DFT results

formula  space group  system  theory  remark  result
alpha-alumina  -  pair made of a hafnium-for-aluminum substitution and a fluorine-for-oxygen substitution, charge -1, spin 1/2, about C1 symmetry, nucleus: O with 4 Al at 1.87 to 2.01 Å, 3.32 Å from the atom with the most spin  r2SCAN on HSE06 geometries  in a test radical the isotropic part was over 25% off the all-electron value  a_iso(¹⁷O) -49.7 MHz; axial component of the ¹⁷O hyperfine tensor, (A∥ − A_iso)/2 -6.61 MHz
monoclinic hafnium oxide  P21/c  pair made of nitrogen at an interstitial site and a silicon-for-hafnium substitution, charge +2, spin 1/2, about C1 symmetry, nucleus: O with 1 N at 1.32 Å and 3 Hf at 2.26 to 2.74 Å, 1.32 Å from the atom with the most spin  r2SCAN on HSE06 geometries  in a test radical the isotropic part was over 25% off the all-electron value  a_iso(¹⁷O) -22.9 MHz; axial component of the ¹⁷O hyperfine tensor, (A∥ − A_iso)/2 -23.8 MHz
ordered Hf0.5Zr0.5O2  Pc  pair made of hydrogen at an interstitial site and a gallium-for-hafnium substitution, polar orthorhombic phase, Hf and Zr in alternate (001) planes, charge -1, spin 1/2, about C1 symmetry, nucleus: O with 1 Hf at 1.98 Å and 1 Zr at 2.04 Å, 2.47 Å from the atom with the most spin  PBEsol on HSE06 geometries  this charge is never the stable one  a_iso(¹⁷O) -37.9 MHz; axial component of the ¹⁷O hyperfine tensor, (A∥ − A_iso)/2 -5.37 MHz; ¹⁷O quadrupole coupling constant 1.11 MHz; spin-up minus spin-down electron count in the atom's Voronoi cell 0.044 electrons
rutile SnO2  P42/mnm  Pd on Sn's site, charge -1, spin 1/2, about C2h symmetry, nucleus: O with 2 Sn at 1.99 to 2.00 Å and 1 Pd at 2.19 Å, 2.19 Å from the atom with the most spin, mean of 2 alike  PBEsol on HSE06 geometries  -  a_iso(¹⁷O) -70.2 MHz; axial component of the ¹⁷O hyperfine tensor, (A∥ − A_iso)/2 -19.4 MHz; ¹⁷O quadrupole coupling constant 6.86 MHz; spin-up minus spin-down electron count in the atom's Voronoi cell 0.128 electrons
C-type yttrium oxide  -  pair made of the yttrium vacancy and a zirconium-for-yttrium substitution, charge -1, spin 1/2, on the Y site with 6 O at a mean 2.28 Å and the Y site with 6 O at a mean 2.28 Å, about C1 symmetry, nucleus: O with 4 Y at 2.26 to 2.32 Å, 2.79 Å from the atom with the most spin  HSE  this charge is never the stable one  a_iso(¹⁷O) -6.25 MHz; axial component of the ¹⁷O hyperfine tensor, (A∥ − A_iso)/2 -7.21 MHz; ¹⁷O quadrupole coupling constant -1.25 MHz; η 0.28; spin-up minus spin-down electron count in the atom's Voronoi cell 0.040 electrons; PAW-sphere s spin population of the atom 0.001 electrons
alpha-quartz silica  P3221  pair made of a zirconium-for-silicon substitution and a sulfur-for-oxygen substitution, charge +1, spin 1/2, about C1 symmetry, nucleus: O with 1 Si at 1.61 Å and 1 Zr at 1.90 Å, 2.91 Å from the atom with the most spin  HSE  -  a_iso(¹⁷O) -3.97 MHz; axial component of the ¹⁷O hyperfine tensor, (A∥ − A_iso)/2 -2.82 MHz; ¹⁷O quadrupole coupling constant -2.82 MHz; η 0.29; spin-up minus spin-down electron count in the atom's Voronoi cell 0.017 electrons; PAW-sphere s spin population of the atom 0.001 electrons
monoclinic ZrO2  P21/c  Nb on Zr's site next to Y on Zr's site, charge -1, spin 1/2, about C1 symmetry, nucleus: O with 1 Zr at 2.01 Å, 1 Nb at 2.03 Å and 1 Y at 2.29 Å, 2.03 Å from the atom with the most spin  r2SCAN on HSE06 geometries  in a test radical the isotropic part was over 25% off the all-electron value  a_iso(¹⁷O) 0.23 MHz; axial component of the ¹⁷O hyperfine tensor, (A∥ − A_iso)/2 -3.56 MHz
hexagonal lanthanum oxide  P-3m1  pair made of the lanthanum vacancy and a hafnium-for-lanthanum substitution, charge +1, spin 1/2, about C1 symmetry, nucleus: O with 4 La at 2.41 to 2.68 Å, 3.61 Å from the atom with the most spin  HSE  a lower, rearranged state exists  a_iso(¹⁷O) -2.97 MHz; axial component of the ¹⁷O hyperfine tensor, (A∥ − A_iso)/2 -2.97 MHz; ¹⁷O quadrupole coupling constant -1.57 MHz; η 0.18; spin-up minus spin-down electron count in the atom's Voronoi cell 0.016 electrons; Np↑ − Np↓ in the atom's PAW sphere 0.015 electrons
InGaZnO4  P2/m  Li on Zn's site next to Sn on Ga's site, Ga and Zn ordered in rows, charge +1, spin 1/2, about C1 symmetry, nucleus: O with 2 Ga at 1.91 to 2.12 Å and 2 Zn at 1.97 to 2.01 Å, 2.69 Å from the atom with the most spin  HSE  -  a_iso(¹⁷O) -6.67 MHz; axial component of the ¹⁷O hyperfine tensor, (A∥ − A_iso)/2 -7.34 MHz; ¹⁷O quadrupole coupling constant -2.09 MHz; η 0.88; spin-up minus spin-down electron count in the atom's Voronoi cell 0.039 electrons; PAW-sphere s spin population of the atom 0.001 electrons
hafnon (hafnium silicate)  -  silicon vacancy, charge +2, spin 2, about Cs symmetry, nucleus: O with 1 Si at 1.65 Å and 2 Hf at 2.15 to 2.25 Å, 2.59 Å from the atom with the most spin  DD-PBE0 on HSE06 geometries  a lower, rearranged state exists; the state is in doubt  a_iso(¹⁷O) -7.30 MHz; axial component of the ¹⁷O hyperfine tensor, (A∥ − A_iso)/2 4.47 MHz; ¹⁷O quadrupole coupling constant -2.71 MHz; spin-up minus spin-down electron count in the atom's Voronoi cell 0.197 electrons
monoclinic gallium oxide  -  pair made of a zinc-for-gallium substitution and a germanium-for-gallium substitution, charge +1, spin 1/2, on the Ga site with 4 O at a mean 1.84 Å and the Ga site with 4 O at a mean 1.84 Å, about C1 symmetry, nucleus: O with 3 Ga at 1.87 to 2.02 Å, 2.41 Å from the atom with the most spin  PBEsol on HSE06 geometries  -  a_iso(¹⁷O) -33.4 MHz; axial component of the ¹⁷O hyperfine tensor, (A∥ − A_iso)/2 -39.7 MHz; ¹⁷O quadrupole coupling constant 1.24 MHz; spin-up minus spin-down electron count in the atom's Voronoi cell 0.250 electrons
MgO  Fm-3m  B on Mg's site next to Sc on Mg's site, charge +1, spin 1/2, about Cs symmetry, nucleus: O with 5 Mg at 1.97 to 2.05 Å, 2.77 Å from the atom with the most spin  r2SCAN on HSE06 geometries  in a test radical the isotropic part was over 25% off the all-electron value  a_iso(¹⁷O) -42.2 MHz; axial component of the ¹⁷O hyperfine tensor, (A∥ − A_iso)/2 -4.84 MHz